First-principles data

[DFT-LDA] Ru2CoCu2Al5 (space group P4mm), neutral Al-on-Ru antisite (next to 8 Al, 1 Co and 5 Ru), 40-atom cell, from the pure elements (remark: doubtful: it includes the strain energy of another functional's geometry): E_f = 0.47 eV
[r2SCAN+SOC] (100) monoclinic Mo4V surface (space group C2/m), 18.9-Å-thick slab: mean density of states in a window of roughly ±0.2 eV centred on EF = 0.635 states/eV per atom
[GGA-PBEsol] tetragonal NiVBaAs2 (space group I-4m2), Cu replacing Ni, 1 out of 5: mean density of states in a window of roughly ±0.4 eV centred on EF = 0.541 states/eV per atom, spin polarization ratio near the Fermi energy = 40.25 %, net spin magnetisation per cell = 5.852 μB, maximum local spin moment = 1.175 μB
[r²SCAN] (100) tetragonal InPd2Th2 surface (space group P4/mbm), 7.8-Å-thick slab: work function = 3.21 eV